Simulation summary

- Mg8Si3GeO16 (Pm): PBE0 calculated band gap 7.00 eV
- NaCoF3 (Pnma), (100) surface, 8.4 Å film: HSE06 hybrid DFT (remark: not the ground state) calculated band gap 4.71 eV
- orthorhombic ScOCl (Pmmn), free-standing 2D crystal, 3 layers: HSE06+D3 calculated band gap 6.05 eV
- monoclinic AuLiP2 (C2/m), (010)-oriented surface, 11.3 Å film: r2SCAN meta-GGA calculated band gap 0.00 eV
- NiCu5 (P-3m1), (11-20) surface, 7.5 Å film: HSE12s calculated band gap 0.00 eV
- tetragonal Al5CoRu4 (P4/mmm), (101)-oriented surface, 11.6 Å film: N12 calculated band gap 0.00 eV
- tetragonal Rh5Ta4Mg (P4/mmm): MS-PBEl calculated band gap 0.00 eV
- CsTlF2 (C2/m), (010) surface, 8.3 Å film: HSE12s calculated band gap 4.86 eV